{"compound": "YAlN2", "space_group": "#123", "method": "rSCAN", "electron effective mass [m_0]": 0.13}